crystal, system, method, remark, result
one Re atom on free-standing graphene with a four-atom vacancy (one C plus its three nearest neighbours removed) whose 6 rim atoms each carry one H, -, RPBE on r²SCAN+rVV10 geometries, the same calculation in r2SCAN+rVV10 missed its lab check; a second code binds it more weakly, energy relative to the free atom (at the transition state for passing through) -0.70 eV
"1T-HfSe2 monolayer, free-standing, with one top-side Se point vacancy and one Rh atom", -, HSE06+rVV10 on r²SCAN+rVV10 geometries, the same calculation in r2SCAN+rVV10 missed its lab check; may not be converged, energy relative to the free atom (at the transition state for passing through) -4.41 eV; energy relative to an adatom on the pristine sheet (at the transition state for passing through) -0.59 eV
single Ni atom on freestanding 1H-MoS2 monolayer with an S divacancy formed by removing the top and bottom S atoms of one column, -, rev-vdW-DF2 on r²SCAN+rVV10 geometries, the same calculation in r2SCAN+rVV10 missed its lab check; the top is a crossing of two electronic states, energy relative to the free atom (at the transition state for passing through) -1.98 eV; energy relative to an adatom on the pristine sheet (at the transition state for passing through) 1.44 eV
one Ta atom on free-standing pristine monolayer 1H-MoS2, -, RPBE on r²SCAN+rVV10 geometries, the same calculation in r2SCAN+rVV10 missed its lab check, energy relative to the free atom (at the transition state for passing through) -0.31 eV
one W adatom on freestanding perfect 1H-WSe2 monolayer with the in-plane lattice expanded by 2% biaxially, -, HSE06+rVV10 on r²SCAN+rVV10 geometries, the same calculation in r2SCAN+rVV10 missed its lab check; the top is a crossing of two electronic states, energy relative to the free atom (at the transition state for passing through) -1.01 eV
one W adatom on free-standing 1L 1H-MoS2 with one substitutional Nb (Nb_Mo), -, HSE06+rVV10 on r²SCAN+rVV10 geometries, the same calculation in r2SCAN+rVV10 missed its lab check; the path crosses beside the opening, energy relative to the free atom (at the transition state for passing through) -1.76 eV; energy relative to an adatom on the pristine sheet (at the transition state for passing through) 0.08 eV
one sulfur atom on free-standing single-layer hexagonal BN containing a single nitrogen vacancy, "the relaxed defect's two sides differ, and one is called the upper", RPBE-D3(0) on r²SCAN+rVV10 geometries, "r2SCAN+rVV10 missed the one such barrier measured; partly strain, at r2SCAN+rVV10's lattice constant", energy relative to the free atom (at the transition state for passing through) -3.45 eV; energy relative to an adatom on the pristine sheet (at the transition state for passing through) -2.73 eV
lone Pt atom on free-standing graphene with a divacancy edge-decorated by one H per rim atom (4 rim atoms), -, HSE06+rVV10 on r²SCAN+rVV10 geometries, "the same calculation in r2SCAN+rVV10 missed its lab check; the highest hop lies on one face, not in the crossing", energy relative to the free atom (at the transition state for passing through) -1.25 eV; energy relative to an adatom on the pristine sheet (at the transition state for passing through) 0.35 eV
single Pb atom on freestanding 1H-TaS2 monolayer with an S divacancy formed by removing the top and bottom S atoms of one column, -, r²SCAN+rVV10 on rev-vdW-DF2 geometries, "this method missed its lab check; noisy, as this method makes the sheet falsely magnetic", energy relative to the free atom (at the transition state for passing through) -1.15 eV; energy relative to an adatom on the pristine sheet (at the transition state for passing through) 2.25 eV
Mo adatom on a free-standing 1H-WSe2 monolayer containing a single top-layer Se vacancy, -, r²SCAN+rVV10, this method missed its lab check; the top is a crossing of two electronic states, energy relative to the free atom (at the transition state for passing through) 0.12 eV; energy relative to bulk Mo (at the transition state for passing through) 6.11 eV; energy relative to an adatom on the pristine sheet (at the transition state for passing through) 0.84 eV
one Mo atom on defect-free freestanding single-layer GaS, -, r²SCAN+rVV10, "this method missed its lab check; the top is a crossing of two electronic states; the highest hop lies on one face, not in the crossing", energy relative to the free atom (at the transition state for passing through) -0.15 eV; energy relative to bulk Mo (at the transition state for passing through) 5.84 eV
"Mn adatom on a free-standing 1T-PtS2 monolayer with a nearest-neighbour S divacancy across the layer, one vacancy in the top and one in the bottom face", -, r²SCAN+rVV10, this method missed its lab check; the empty opening is metastable, energy relative to the free atom (at the transition state for passing through) -3.11 eV; energy relative to bulk Mn (at the transition state for passing through) 0.35 eV; energy relative to an adatom on the pristine sheet (at the transition state for passing through) -0.23 eV
one Br atom on free-standing graphene with a six-atom hole (one ring) whose 6 rim atoms are replaced by N, -, HSE06-D3(BJ) on r²SCAN+rVV10 geometries, "r2SCAN+rVV10 missed the one such barrier measured; may not be converged; partly strain, at r2SCAN+rVV10's lattice constant", energy relative to the free atom (at the transition state for passing through) 0.54 eV; energy relative to ½ Br2 (at the transition state for passing through) 1.69 eV
single Li atom on freestanding 1H-WS2 monolayer with an S divacancy formed by removing the top and bottom S atoms of one column, -, rev-vdW-DF2 on r²SCAN+rVV10 geometries, the same calculation in r2SCAN+rVV10 missed its lab check; the path crosses beside the opening, energy relative to the free atom (at the transition state for passing through) 2.77 eV; energy relative to an adatom on the pristine sheet (at the transition state for passing through) 4.06 eV
Mo adatom on a free-standing 1H-MoSe2 monolayer containing a single top-layer Se vacancy, -, r²SCAN+rVV10, this method missed its lab check; the top is a crossing of two electronic states, energy relative to the free atom (at the transition state for passing through) -0.83 eV; energy relative to bulk Mo (at the transition state for passing through) 5.16 eV; energy relative to an adatom on the pristine sheet (at the transition state for passing through) 0.13 eV
single Bi adatom on freestanding monolayer graphene with a divacancy edged by 4 alternating N and O dopants, -, rev-vdW-DF2 on r²SCAN+rVV10 geometries, "the same calculation in r2SCAN+rVV10 missed its lab check; may not be converged; the highest hop lies on one face, not in the crossing", energy relative to the free atom (at the transition state for passing through) 0.81 eV; energy relative to an adatom on the pristine sheet (at the transition state for passing through) 0.99 eV
"1T-SnS2 monolayer, free-standing, with one top-side S point vacancy and one Hf atom", -, HSE06+rVV10 on r²SCAN+rVV10 geometries, "the same calculation in r2SCAN+rVV10 missed its lab check; may not be converged; the highest hop lies on one face, not in the crossing", energy relative to the free atom (at the transition state for passing through) -6.01 eV; energy relative to an adatom on the pristine sheet (at the transition state for passing through) 0.34 eV
one Ga atom on free-standing graphene with a trivacancy, -, rev-vdW-DF2 on r²SCAN+rVV10 geometries, the same calculation in r2SCAN+rVV10 missed its lab check; the path didn't fully converge, energy relative to the free atom (at the transition state for passing through) -3.04 eV; energy relative to an adatom on the pristine sheet (at the transition state for passing through) -2.02 eV
one Ta atom on substrate-free monolayer 1H-WS2 with an isolated O_S point defect in the top S sublayer, -, r²SCAN+rVV10, this method missed its lab check, energy relative to the free atom (at the transition state for passing through) -0.59 eV; energy relative to bulk Ta (at the transition state for passing through) 7.72 eV; energy relative to an adatom on the pristine sheet (at the transition state for passing through) 1.77 eV
single Cr atom on freestanding 1H-WSe2 monolayer with an Se divacancy formed by removing the top and bottom Se atoms of one column, -, RPBE on r²SCAN+rVV10 geometries, the same calculation in r2SCAN+rVV10 missed its lab check; the top is a crossing of two electronic states, energy relative to the free atom (at the transition state for passing through) 0.29 eV; energy relative to an adatom on the pristine sheet (at the transition state for passing through) 0.69 eV
lone Mo atom on free-standing graphene with a divacancy edge-decorated by one H per rim atom (4 rim atoms), -, HSE06+rVV10 on r²SCAN+rVV10 geometries, the same calculation in r2SCAN+rVV10 missed its lab check, energy relative to the free atom (at the transition state for passing through) 1.79 eV; energy relative to an adatom on the pristine sheet (at the transition state for passing through) 2.06 eV
one W atom on free-standing monolayer 1T-HfSe2 with one Se vacancy in the upper face, -, rev-vdW-DF2 on r²SCAN+rVV10 geometries, the same calculation in r2SCAN+rVV10 missed its lab check; may not be converged, energy relative to the free atom (at the transition state for passing through) -3.59 eV; energy relative to an adatom on the pristine sheet (at the transition state for passing through) 1.33 eV
one Cr atom on a free-standing GaSe monolayer missing one Se atom from its upper face, -, rev-vdW-DF2 on r²SCAN+rVV10 geometries, "the same calculation in r2SCAN+rVV10 missed its lab check; the highest hop lies on one face, not in the crossing", energy relative to the free atom (at the transition state for passing through) -1.12 eV; energy relative to an adatom on the pristine sheet (at the transition state for passing through) 0.02 eV
"Hf single atom on pristine 1T-phase TiS2 monolayer, free-standing", -, r²SCAN+rVV10, this method missed its lab check, energy relative to the free atom (at the transition state for passing through) -5.24 eV; energy relative to bulk Hf (at the transition state for passing through) 1.44 eV